| formula | space group | functional | volume [Å3/atom] |
|---|---|---|---|
| tetragonal Fe2Ir | No. 139 | r2SCAN meta-GGA | 13.0 |
| kesterite Ag2ZnSnTe4 | - | r²SCAN+rVV10 | 31.6 |